Simulation summary

Li2MgB4H (R-3m) | r2SCAN | shear modulus of elasticity: 68 GPa | E: 164 GPa
Sn2AsTe (R-3m, rhombohedral) | r2SCAN | shear modulus of elasticity: 21 GPa | E: 55 GPa
TaCuAgCsTe4 (Pma2, orthorhombic) | r2SCAN | shear modulus of elasticity: 9 GPa | E: 21 GPa
BiScS3 (Pnma) | r2SCAN | shear modulus of elasticity: 34 GPa | E: 87 GPa